According to GGA-PBEsol, a (100) slab of lanthanum nickel copper silicide (LaNiCuSi2) (P4/nmm, #129) (8.2 Å thick) has a N(E) within ~0.2 eV of E_F of 0.632 states/eV per atom.

At the r²SCAN+SOC level, tantalum titanium carbide (TaTi2C3) (P-3m1, #164) shows a N(E) within ~0.4 eV of E_F of 0.241 states/eV per atom.